Calculated properties

r²SCAN+D3(BJ) run on monoclinic YNb₂O₆ (010) (space group C2/m, #12), thickness t = 5.7 Å finished: work function = 3.06 eV
r²SCAN+SOC run on orthorhombic YPtSi (space group Pnma, #62), Hf replacing Y, 1 out of 8 finished: density of states within about 0.4 eV of the Fermi level = 0.354 states/eV per atom
GGA-PBEsol run on L12 TaRh₃ finished: density of states within about 0.4 eV of the Fermi level = 0.613 states/eV per atom
r2SCAN meta-GGA run on tetragonal B₅N₄P (space group I4̄, #82) finished: computed band gap = 3.52 eV
GAM run on orthorhombic Ag₂SnTe₃ (110) (space group Cmc2₁, #36), thickness t = 20.2 Å finished: electron affinity = 4.38 eV
r²SCAN+D3(BJ)-ATM run on monoclinic GaAl₂N₃ (space group C2/m, #12), C replacing N (site 1 of 4), 1 out of 18 (remark: doubtful: it includes the strain energy of another functional's geometry) finished: substitution energy = 4.39 eV
RPA@r²SCAN run on Zn3NiO4 (space group Cmmm) (remark: not the ground state) finished: formation energy = -1.51 eV per atom
PBEsol+DMFT run on SrPd2Al (space group P63/mmc), neutral Pd-on-Al antisite, 32-atom cell finished: largest lasting moment of a d shell in the paramagnet = 0.016 μB, largest instantaneous moment of a d shell = 0.563 μB